* CsI₃Na₂ [Immm, No. 71]: r2SCAN+rVV10 dNN(Na–I) 3.08 Å, dNN(Cs–I) 3.93 Å
* Ba₃CeO₉Pu₂ [P3̄m1, No. 164]: r2SCAN+U dNN(Pu–O) 2.21 Å, dNN(Ce–O) 2.22 Å, dNN(Ba–O) 3.08 Å
* C₂₀H₁₃ClS [P1̄, No. 2]: r2SCAN+rVV10 elastic tensor component C24 1.0 GPa, elastic tensor component C25 1.8 GPa, elastic tensor component C26 -2.4 GPa, elastic tensor component C34 -0.1 GPa, elastic tensor component C35 -5.0 GPa, elastic tensor component C36 2.3 GPa
* C₃₁H₂₄N₉O [P1, No. 1]: r2SCAN+rVV10 Bader volume averaged over C sites 9.5 Å3, Bader volume averaged over H sites 6.3 Å3, Bader volume averaged over O sites 13.2 Å3, Bader volume averaged over N sites 21.0 Å3
* Ca2Rh2In3 [C2/m]: r²SCAN formation energy from the elements -0.62 eV/atom
* BrFMn [P2₁/m, No. 11]: r2SCAN+U+rVV10 hole effective mass along [010] 0.48 m₀, c-axis hole effective mass 26 m₀
* gamma-HMnO₂ [P2₁/c, No. 14]: GW (G0W0@r2SCAN) computed band gap Eg 2.72 eV
* FeKRhSe₃ [P1̄, No. 2]: r²SCAN volume 23.4 A^3/atom